Calculated properties

| crystal | space group | system | functional | remark | strain perpendicular to the (0001) plane [%] |
|---|---|---|---|---|---|
| SnReS2Se2 | P3m1, no. 156 | under biaxial strain of +1.5% in the (0001) plane | PBE+D3(BJ) | - | -0.868 |
| Ru3PtRh2 | P3m1, no. 156 | under biaxial strain of -2% in the (0001) plane | LDA | - | 1.466 |
| CdI2-type nickel(IV) oxide | - | under biaxial strain of +1% in the (0001) plane | PBE+D3(BJ) | - | -0.974 |
| TiSnS3Se | P3m1, no. 156 | under biaxial strain of -1.5% in the (0001) plane | PBE+D3(BJ) | - | 0.991 |
| calcite-type ferrous carbonate | - | under biaxial strain of +1.6% in the (0001) plane | PBEsol | - | -1.939 |
| Hf2Zr2NbN5 | R3m, no. 160 | under biaxial strain of -3% in the (0001) plane | PBE | - | 2.876 |
| Zr10Al3Sb3 | P-62m | -2.4% biaxial strain in the (0001) plane | PBE | - | 1.214 |
| ZrTa4C5 | R-3m, no. 166 | under biaxial strain of -1.5% in the (0001) plane | PBEsol | - | 1.145 |
| α-aluminum orthophosphate | - | under biaxial strain of +1.6% in the (0001) plane | PBEsol | - | -0.335 |
| Cr2PtSe2Te4 | P3m1, no. 156 | under biaxial strain of +3% in the (0001) plane | rev-vdW-DF2 | - | -3.221 |
| GeSi4C5 | R3m | +3% biaxial strain in the (0001) plane | PBE | - | -0.531 |
| In5Al3N4P4 | P3m1, no. 156 | under biaxial strain of +2% in the (0001) plane | PBE | - | -1.303 |
| KZn2BO3Cl2 | R32, no. 155 | under biaxial strain of +1.6% in the (0001) plane | PBEsol | - | -2.190 |
| NbMo2S3Se3 | P3m1 | +2.25% biaxial strain in the (0001) plane | r2SCAN+D3(BJ) | - | -0.969 |
| GeTiO3 | R-3, no. 148 | under biaxial strain of -3% in the (0001) plane | rev-vdW-DF2 | doubtful | 2.575 |
| AsMn2SbO6 | R3m | -3% biaxial strain in the (0001) plane | PBE | - | 2.365 |
| Hf4ZrN5 | R-3m, no. 166 | under biaxial strain of -1.5% in the (0001) plane | PBEsol | - | 1.359 |
| Cr4AlSnC2 | P-6m2 | -2.4% biaxial strain in the (0001) plane | PBEsol | - | 1.662 |
| Cd2SeTe | R3m, no. 160 | under biaxial strain of +1% in the (0001) plane | PBE | - | -0.783 |
| CrVBi2 | P-3m1, no. 164 | under biaxial strain of +1.6% in the (0001) plane | PBEsol | - | -1.836 |
| Ni4GeSi3 | R3, no. 146 | under biaxial strain of -2.4% in the (0001) plane | r2SCAN | - | 2.661 |
| LaLuO3 (lanthanum lutetium oxide) | P3m1, no. 156 | under biaxial strain of +0.8% in the (0001) plane | PBEsol | - | -0.917 |
| AlBN2 | P3m1 | -3% biaxial strain in the (0001) plane | PBEsol | - | 0.884 |
| In6GaSb7 | R3m, no. 160 | under biaxial strain of +1.6% in the (0001) plane | PBE | - | -0.868 |